First-principles data

According to DD-RSH-CAM, a beryllium-on-magnesium substitution in ordered Mg₀.₇₅Cd₀.₂₅Te (P4̄3m, no. 215) (ordered phase of the alloy) has a distance between Be and its nearest neighbor Te in the +2 charge state of 2.39 Å and a magnitude of the Be displacement from its lattice site for defect charge +2 of 0.39 Å.